Crystal & Symmetry & Case & Functional & Result \\
\hline
MnAlGe & I4mm & on the lattice of MnAlSi & DFT-PBEsol & computed minimum direct energy gap 0.636 eV \\
Ga7PAs4Sb2 & R3m, rhombohedral & - & DFT-PBEsol & formation energy per atom -0.23 eV per atom \\
Al6PAs2Sb3 & P3m1, trigonal & (0001) in-plane biaxial strain of -0.75% & PET-OMat-S (machine-learned potential) & mean κ_lat (T = 300 K) 17.60 W/m-K; κL (⊥ c, 300 K) 20.73 W/m-K; c-axis κ_lat at room temperature 11.34 W/m-K; Tr(κL)/3 at room temperature with zero isotopic mass variance 17.78 W/m-K \\
TaPdAl & I4mm, tetragonal & - & r²SCAN+D3(BJ) & basal-plane ρλ 13.70 10⁻¹⁶ Ω m²; ρ0 × λ (∥ c) 25.07 10⁻¹⁶ Ω m² \\